Compound, Space group, Method, Theoretical band-gap energy [eV]
cubic AuBiCa, -, HSE06, 0.00
I2NbTaTe2, C2/m, r²SCAN+rVV10, 0.00
C2Mg3N6V6, P-31m, r²SCAN, 0.00
Au2Li, I4/mmm, r²SCAN, 0.00